Computed values

TaN (space group P-6m2) (WC-type structure, in compression along [2-1-10], other stresses relaxed) was studied in r²SCAN, where its Ta-N bond length (most elongated or least shortened bond) under a compressive strain of 10% equals 2.257 Å, its Ta-N bond length (most elongated or least shortened bond) under a compressive strain of 12% equals 2.262 Å, its Ta-N bond length (most elongated or least shortened bond) under a compressive strain of 14% equals 2.267 Å, its Ta-N bond length (most elongated or least shortened bond) under a compressive strain of 16% equals 2.273 Å, its Ta-N bond length (most elongated or least shortened bond) under a compressive strain of 18% equals 2.278 Å and its Ta-N bond length (most elongated or least shortened bond) under a compressive strain of 20% equals 2.283 Å.